First-principles data

## SrBrCl (Cmmm, #65)
PBEsol results
electron effective mass: 0.39 m_0

## Cs2NaZnF6 (Fm-3m), +1% biaxial strain in the (111) plane
r²SCAN results
lattice constant a: 8.738 angstrom
density ρ: 4.661 g/cm3
mean nearest-neighbor separation: 2.233 angstrom
shortest F nearest-neighbour distance: 1.970 angstrom
distance from F to its farthest first-shell neighbor: 1.970 angstrom
perpendicular strain ε⊥ along the (111) normal: -0.694 %

## VFe₂Pd₆ (Fmmm, #69)
r²SCAN results
remark: doubtful
mean atomic volume: 14.3 A^3/atom

## LaAg₇O₁₂ (Im-3, #204)
MACE-MPA-0 (machine-learned potential) results
remark: without LO-TO splitting
maximum zone-center phonon frequency (no LO-TO splitting): 491 1/cm